Simulation summary

stannite-type Cu2CdGeTe4, P = 0.5 GPa by HSE06 -> calculated band gap 0.8 eV
tetragonal Ta3IrNi2 in P4/mmm, tetragonal by HISS -> calculated band gap 0.0 eV
VRuBi in F-43m by LDA -> calculated band gap 0.2 eV
orthorhombic CaLaPt in Cmcm, orthorhombic by optB86b-vdW -> calculated band gap 0.0 eV
β-PbO2 in P42/mnm, tetragonal, +0.75% [100] uniaxial strain by r2SCAN -> calculated band gap 0.0 eV [observed: unstrained PbO2 (β, P42/mnm): optical gap = 1.7 eV]
AlB2N3 in P-4m2 by HSE06 -> calculated band gap 3.5 eV
trigonal TiZr4S3Se7 in P3m1, trigonal by HSE12s -> calculated band gap 0.8 eV
trigonal Ga3As2Sb in P3m1, trigonal by r2SCAN+D3(BJ) -> calculated band gap 0.0 eV
Zr2PtPdAl2 in P-6m2, on the lattice of Zr2PtPdGa2 by HSE06 -> calculated band gap 0.0 eV
CaAsN in P21/m by AM05 -> calculated band gap 0.0 eV
monoclinic Ga5N2AsSb2 in Cm, monoclinic by SCAN+rVV10 -> calculated band gap 0.0 eV
monoclinic Cs2BaCa2Se4 in C2/m, monoclinic by HSE06 -> calculated band gap 2.9 eV
cubic Sr2ZnSeO6 in Fm-3m, cubic by PBEsol+D3(BJ) -> calculated band gap 0.2 eV
tetragonal ZnSe in P42/mnm, tetragonal by r2SCAN0 -> calculated band gap 3.5 eV [observed: ZnSe (cubic, F-43m): band gap = 2.67 eV (300 K)]
rhombohedral LaScIn2O6 in R-3, rhombohedral, +1.6% [11-20] uniaxial strain by WC -> calculated band gap 2.8 eV
triclinic Cu2TlAlSe2S2 in P1, triclinic by GW (G0W0@r2SCAN) -> calculated band gap 0.4 eV